RbKHgSb (P-6m2) / MS-B86bl / energy of formation: -0.28 eV/atom
ZrGeO4 (I-4m2) / rigid-ion Morse (force field) (remark: doubtful: it relaxed to a cell whose proportions differ from the given one's by over 8%) / elastic constant C44: 60.74 GPa / Poisson's ratio (Hill average): 0.331 / longitudinal speed of sound in a polycrystal: 7.997 km/s / transverse speed of sound in a polycrystal: 4.020 km/s / elastic Debye temperature: 581.1 K
In2Ga5P6Sb (R3m) / DFT-PBEsol / volume: 22.7 Å³/atom
AlGaTe2 (Cm), -1.5% biaxial strain in the (001) plane / HSE06+D3 / longest distance from Ga to its first shell of neighbours: 2.681 Å / strain normal to the (001) plane: 0.764 %
RhCo2 (Fd-3m) / DFT (LDA) / net moment: 1.47 μB/atom
ScSb (P4/mmm) / DFT-PBEsol / lowest optical phonon at the zone centre (negative if imaginary): 117.1 cm⁻¹
C8H32B6CrO2 (P2_1/c), at p = 3 GPa / DD-PBE0 (remark: not the ground state; doubtful: the run may have ended in a false, metastable or unconverged electronic or spin state) / calculated band gap: 4.91 eV
SnPt4S3Se7 (P3m1), -2.25% biaxial strain in the (0001) plane, other dimensions held / r2SCAN+D3(BJ) / energy relative to the unstrained cell: 15.98 meV/atom / mean in-plane stress, positive in tension: -5.544 GPa
In3Ag2Co2Sb3 (P3m1) / AM05 / volume: 20.7 Å³/atom
IrCo2Ni2Si10 (R3m), at p = 3 GPa / DFT-r2SCAN / lattice constant a: 3.783 Å / lattice constant c: 47.16 Å / density: 6.036 g/cm³ / mean distance to the nearest neighbour: 2.288 Å / mean distance from the Ir site to its 8 nearest neighbours: 2.425 Å
ZrCu4Zn (F-43m) / DFT-r2SCAN / energy of formation: -0.18 eV/atom
NbCo6Ti5 (Cmmm), at p = 2 GPa / DFT-PBEsol / net moment: 0.38 μB/atom
Li3LaAs2 (P-3m1) / evGW0@r2SCAN / calculated smallest direct gap: 1.421 eV / median energy of the optical transitions: 3.889 eV
LaAgO (P4/nmm) / mBEEF / energy of formation: -2.22 eV/atom
InScGe2O7 (C2/m), C2 order with 67% unlike pairs / DFT-HSE06 / calculated band gap: 4.81 eV
Eu2CuAu3Pb4 (C222) / DFT-PBEsol / volume: 25.6 Å³/atom
In2O6BrCl (R3m) / BLYP / elastic constant C13: 6.95 GPa / elastic constant C33: 9.56 GPa / elastic constant C44: 4.06 GPa / Poisson's ratio (Hill average): 0.307 / longitudinal speed of sound in a polycrystal: 2.293 km/s / transverse speed of sound in a polycrystal: 1.210 km/s
Sr3Al2O6 (I4/mmm), (100)-plane biaxial strain: -1.2% / DFT-PBEsol / hole mass (harmonic mean over directions): 1.054 m_e / energy relative to the unstrained cell: 2.265 meV/atom / mean in-plane stress, positive in tension: -2.362 GPa
Rb2MnF4 (Fmmm) / DFT (LDA) / net moment: 0.00 μB/atom
C16H4Br4N4 (P-1), (100)-plane biaxial strain: +2.4% / HSE06+D3 / mean electron mass: 3.46 m_e
Mg3RuAu2 (P4/mmm) / DFT-HSE06 / calculated band gap: 0.00 eV
Ba3In2O6 (I4/mmm), (001)-plane biaxial strain: -0.8% / SCAN0 / calculated smallest direct gap: 3.828 eV / median energy of the optical transitions: 10.50 eV
Ca3Ag3As2Sb (P-62m) / DFT-r2SCAN / lattice constant a: 7.316 Å / lattice constant c: 4.366 Å / density: 5.869 g/cm³ / mean distance to the nearest neighbour: 2.881 Å
PbMoF6 (P312) / DFT-HSE06 / lattice constant a: 5.498 Å / lattice constant c: 5.392 Å / density: 4.907 g/cm³ / mean distance to the nearest neighbour: 2.023 Å / shortest distance from F to its first shell of neighbours: 1.958 Å / longest distance from F to its first shell of neighbours: 1.958 Å